1. β-silicon nitride, phosphorus–titanium complex (P(Si)–Ti(Si)), charge state +1, C1 symmetry: PBEsol at r2SCAN's lattice average P–N bond length over 4 bonds to the defect P 1.651 Å